DFT results

crystal  symmetry  system  functional  surface formation energy [J m⁻²]
AcCdSbSe(111) surface  Pmmn  -  r2SCAN+rVV10  0.71
PdSn  Pnma  (111) surface  r2SCAN meta-GGA  1.02
Sc₅ZrC₄(100) surface  C2/m  -  r2SCAN meta-GGA  1.12
Li₃MgBeAl₇Sb₄Te₈(120) surface  P1  -  r2SCAN+rVV10  0.49
MoS₃(031) surface  Ama2  -  r2SCAN+rVV10  0.17
BaCo2Al9  P6/mmm  (10-10) surface, no spin  r2SCAN meta-GGA  1.38
Na6MgScAl3SnO12  C2  (132) surface  r2SCAN meta-GGA  0.83
Cu₂GeO₃(101̄0) surface  P6₃/mmc  -  r2SCAN meta-GGA  0.17
Fe₄B(201) surface  P4̄2₁c  -  r2SCAN meta-GGA  2.30
Ti₂FeCo₃Si₂(211) surface  Pn3̄m  -  r2SCAN meta-GGA  2.68
AgCd₂BS₄(110) surface  I4̄2m  -  r2SCAN meta-GGA  0.40
HfSnO₄(311) surface  Pmmm  -  r2SCAN meta-GGA  1.67